Calculated properties

DD-PBE0 gives a single O2 molecule in an interstitial position in amorphous InGaZnO4 cooled from the melt at 3 K/ps (void-edge site that at charge 0 holds triplet O2 bound end-on to In, O–In = 2.58 Å, distal O not bonded to a metal, Fermi energy at the conduction band bottom, O2 gas as reference) (remark: a learned potential made the glass; not checked against measurements, and a related check on crystals missed; without dispersion; one site in one model) an E_form, charge state 0 of 1.25 eV, an E_form, charge state -1 of -0.12 eV and an E_form, charge state -2 of -1.21 eV. r2SCAN+rVV10 gives an inhibitor layer of aniline (bound by aniline → C6H6N* + H*, opening a bond of the surface) on dehydrated surface of amorphous SiO2 bearing strained, exposed Si centers and 1.4 free OH groups per square nanometer (in-plane cell area 1.45 nm², areal density of 0.7 molecules/nm²) (remark: one patch of a glass that a learned potential made; sensitive to the site; the slab has a lower form) an absolute energy of the slab's highest occupied level (vs. vacuum) of -5.78 eV and a lowest unoccupied level of the slab relative to vacuum of -1.82 eV.